clean (110) surface of molybdenum in comparison with amorphous SiO2 bearing 4.1 OH per square nanometer, initial uptake of tricarbonyl(cycloheptatriene)molybdenum after the inhibitor aniline (100 Pa; a layer with a one-molecule gap in each cell wherever it stays), precursor at 10 Pa / transition-state theory on rev-vdW-DF2//r²SCAN+rVV10 (no better than guessing on published processes) (remark: this method missed its lab check on sticking probabilities; first steps on ideal surfaces, not a film's selectivity; one patch of a glass that a learned potential made; the limits are for a further step that takes 1 s or no time; the slab has a lower form; this approach missed its lab check on selectivity; uptake on Mo(110) may be too high; uptake on SiO2 may be too low) / lower limit of log10 r_uptake(Mo(110)) − log10 r_uptake(SiO2) at 150 °C: 5.8 / lower limit of log10 r_uptake(Mo(110)) − log10 r_uptake(SiO2) at 250 °C: 5.8 / lower limit of log10 r_uptake(Mo(110)) − log10 r_uptake(SiO2) at 350 °C: 5.7 / upper bound on log10 of the uptake-rate ratio, Mo(110) to SiO2, at 150 °C: 7.6 / upper bound on log10 of the uptake-rate ratio, Mo(110) to SiO2, at 250 °C: 9.6 / upper bound on log10 of the uptake-rate ratio, Mo(110) to SiO2, at 350 °C: 11.0